Computed values

Calculations on the reaction O-H* + SiHCl3 → O-SiCl3* + H2 (first ligand exchange) on α-cristobalite SiO<sub>2</sub>(101) with a single-silanol surface concentration of 4.9 × 10¹⁴ cm⁻² (in-plane supercell area of 1.63 nm²) with HSE06-D3(BJ)//r2SCAN+rVV10 yield a lowest unoccupied level of the slab (after the step, with any gaseous product gone, relative to vacuum) of -1.40 eV.
Calculations on B on Mg's site in MgO in Fm-3m (in its lowest form at each charge) with DD-r2SCAN (remark: the supercell may bias an open shell's anisotropy; not checked against measurements) yield a slope of the formation energy with tensile biaxial strain in the (001) plane (charge 0) of -34 meV/%, a slope of the formation energy with tensile strain under uniaxial stress along [110] (charge 0, minimum over orientations) of -49 meV/% and a slope of the formation energy with tensile strain under uniaxial stress along [110] (charge 0, maximum over orientations) of 17 meV/%.
Calculations on the gas-phase ion-pair formation e⁻ + TaCl3(NMe2) → TaCl3⁺ + NMe2⁻ + e⁻ with ωB97M-V//ωB97X-D3(BJ) (remark: not checked against measurements) yield a thermochemical threshold energy at 0 K of 10.92 eV.
Calculations on the reaction CF3C2H4SH → C3H4F3S* + H* (by S-H scission) on amorphous Al<sub>2</sub>O<sub>3</sub> with 7.2 OH/nm² (at a gas pressure of 10 Pa, in a 1.11 nm² simulation cell) with transition-state theory on rev-vdW-DF2//r2SCAN+rVV10 (remark: this method missed its lab check on sticking probabilities; a lower path may exist; one patch of a glass that a learned potential made; the product can fall back, so it assumes a further step that takes 1 s; the slab has a lower form; with estimated vibrations) yield a log10 of the net rate per site in s⁻¹, ignoring competing reactions (150 °C) of -10.1, a log10 of the net rate per site in s⁻¹, ignoring competing reactions (250 °C) of -11.0, a log10 of the net rate per site in s⁻¹, ignoring competing reactions (350 °C) of -11.6 and a log10 of the net rate per site in s⁻¹, ignoring competing reactions (450 °C) of -12.1.
Calculations on interstitial H in non-crystalline Ga-Zn oxide of metal ratio Ga:Zn = 5:1 (realization no. 4 of the 174-atom cell) with DD-PBE0 + transition-state theory with r2SCAN prefactors (remark: a learned potential made the glass; the activation energy is too high, to judge by measurements) yield an activation energy of the defect's diffusivity (charge +1, 100 to 400 °C) of 1.63 eV and a log10 of the diffusivity's Arrhenius prefactor in cm²/s (charge +1, 100 to 400 °C) of -0.8.
Calculations on the reaction [C2H3O2]* + Hf(OtBu)4 → OtBu* + [C2H3O2]Hf(OtBu)3 (Hf(OtBu)4 = tetrakis(tert-butoxo)hafnium) at a full inhibitor layer of acetic acid (bound by AcOH + NH2* → C2H3O2* + NH3; 4.3 per nm²), less one molecule per cell, on a-Si<sub>3</sub>N<sub>4</sub> slab terminated by NH<sub>2</sub> (4.3 nm⁻²) and NH (4.3 nm⁻²) (A = 1.16 nm² per cell) with ωB97M-V//r2SCAN+rVV10 (remark: not checked against measurements; its edge-sharing tetrahedra may be unusually reactive; one patch of a glass that a learned potential made; the slab has a lower form) yield a reaction energy (from the separated reactants to the adsorbed products) of -1.21 eV and a reaction energy (from the separated reactants to the separated products) of -0.45 eV.
With HSE06, we obtain for Sn-site Ni (Ni<sub>Sn</sub>) in rutile SnO<sub>2</sub> in No. 136 a distance from the Ni atom to its nearest neighbour, O (charge +2) of 1.82 Å, a displacement of the Ni atom from the lattice site (charge +2) of 0.22 Å, a distance from the Ni atom to its nearest neighbour, O (charge +1) of 1.83 Å, a displacement of the Ni atom from the lattice site (charge +1) of 0.12 Å, a distance from the Ni atom to its nearest neighbour, O (charge 0) of 1.92 Å and a displacement of the Ni atom from the lattice site (charge 0) of 0.00 Å.
With r2SCAN-D4//rev-vdW-DF2, we obtain for gaseous ZnC10H23NO in the saturated vapor over solid Zn2(C8H18NO)2(Et)2 (C8H18NO has SMILES CC(CN(C)C)C(C)(C)[O-]) (molecular crystal, space group P21/c, Z = 2 in the primitive cell) (remark: the same calculation in rev-vdW-DF2 missed its lab check on differences between like compounds; melting and decomposition are ignored; this method overstates metal-organics' vapor pressures, on average over tenfold) a mole fraction (at the temperature where the vapor pressure is 1 Torr) of 8.4e-06.
Calculations on N-site P (P<sub>N</sub>) in AlN (1×10²⁰ defects per cm³ in the +1 charge state, 1 unpaired spin each, without phonon-carrier scattering, isotropic average) with PBEsol (partly with r2SCAN force constants) + T-matrix and Boltzmann transport (remark: the same calculation in r2SCAN missed its lab check on dopants that give free carriers; leaves out scattering by the defect's spin or reorientation; sensitive to a small gap between the defect's levels) yield a lattice thermal conductivity at 300 K (with only the defect's mass change) of 266 W/(m K).
Calculations on a freestanding (101)-oriented HfO<sub>2</sub> thin film 8 cation layers thick, cut from the ferroelectric orthorhombic Pca2_1 phase (bulk P along [001], HCl surface density of 1 per 36 Å² on each of the two faces) with one-shot HSE06 on r2SCAN+rVV10 orbitals and geometries (remark: not checked against measurements; it may have no barrier to the lower form; sensitive to the arrangement of H; only metastable; the k-mesh can miss a band edge) yield an electron affinity (from the bulk band edge, polarization's positive face) of 1.63 eV and an electron affinity (from the bulk band edge, polarization's negative face) of 3.94 eV.
Calculations on a Ti atom (bonded to 2 O at 2.11 to 2.48 Å and 3 Al at 2.75 to 3.00 Å; bonded to the added O; in the electrode's outer plane) at O on C's site (2.1 Å into the electrode from the electrode's outer plane) in a stack of monoclinic HfO2(001) between Ti3AlC(001) electrodes with r2SCAN ΔSCF (remark: atoms' shifts narrowly missed their lab check; one small model of the interface; the stack's own moments are left out) yield a core-level Ti 2p3/2 binding energy (from the Fermi level, calibrated to one measured line) of 454.31 eV and a core-level Ti 2p binding-energy shift (relative to the mean line inside the electrode without the defect) of 0.13 eV.
Calculations on thermal ALD of Ru on Ru(0001) from Ru(PhEt)(chd), then NH3, then H2 (doses: 10 Pa for 2 s then 100 Pa for 10 s then 100 Pa for 10 s, with 5 s purges, PhEt: ethylbenzene, chd: 1,3-cyclohexadiene) with a mean-field microkinetic model on r2SCAN+rVV10//rev-vdW-DF2 (worse than guessing on published processes) (remark: this model missed its lab check; the model has no sink for the precursor's carbon, so any that stays limits growth; no growth of Ru; that may be false, as this functional puts deposition too far uphill) yield a net Ru growth per cycle (100 °C) of 0.00 atoms/nm².
Calculations on the initial uptake of tricarbonyl(trimethylenemethane)ruthenium with no inhibitor on Ru(0001), with a quarter layer of O in hcp hollows (2×2) versus amorphous SiO2 with 4.1 OH per nm² (at 10 Pa precursor) with transition-state theory on rev-vdW-DF2//r2SCAN+rVV10 (no better than guessing on published processes) (remark: this method missed its lab check on sticking probabilities; first steps on ideal surfaces, not a film's selectivity; one patch of a glass that a learned potential made; the reference surface relaxed to a lower form; the slab has a lower form; this approach missed its lab check on selectivity; uptake on O-covered Ru may be too high) yield a log10 of the uptake rate on O-covered Ru over that on SiO2 (150 °C) of 8.7.
With PBE0-D3(BJ)//ωB97X-D3(BJ), we obtain for electron-impact cracking of Co(CO)(NO)(N<sub>2</sub>) gas to Co(CO)(NO)⁺ + N<sub>2</sub> + 2e⁻ (remark: not checked against measurements) a thermochemical threshold energy at 0 K of 8.09 eV.
Calculations on Ga-site B (B<sub>Ga</sub>) in α-Ga<sub>2</sub>O<sub>3</sub> with HSE06 (remark: the carriers may be the host's own; a charge may not be stable; the host's gap may be too narrow) yield a transition level above valence band (+4/+3) of 0.63 eV and a transition level below conduction band (+4/+3) of 4.01 eV.
Calculations on the reaction Mo(CO)6 → Mo(CO)5* + CO on H/Si(100)-(2×1) at one H per dimer atom (at a gas pressure of 10 Pa, in a 1.18 nm² simulation cell) with transition-state theory on rev-vdW-DF2//r2SCAN+rVV10 (remark: this method missed its lab check on sticking probabilities) yield a log10 of the net rate per site in s⁻¹, ignoring competing reactions (150 °C) of -12.5, a log10 of the net rate per site in s⁻¹, ignoring competing reactions (250 °C) of -9.9, a log10 of the net rate per site in s⁻¹, ignoring competing reactions (350 °C) of -8.2 and a log10 of the net rate per site in s⁻¹, ignoring competing reactions (450 °C) of -6.9.